Task: estimate the r2SCAN+rVV10 result for a zero-bias MIM junction of FE Hf0.5Zr0.5O2(111) (Pca2_1) with Ru(0001) on both sides (6 cation monolayers, chemically ordered alloy, epitaxially strained hcp Ru, ideal abrupt monodomain, nonpolar reference cubic fluorite, Ta substituted for the electrode metal in the plane next to the film at the top interface, P pointing toward the bottom, away from the top interface) (remark: not checked against measurements).
Answer: mean out-of-plane polar cation–anion displacement δz in the bulk crystal 0.17 Å